compound, space group, theory, result
Ga4N3P, P3m1, PET-MAD-S 1.6 (machine-learned potential), volume 13 Å³/atom
tetragonal BiClO₂Sn, I4mm, LDA, energy of formation -1.6 eV/atom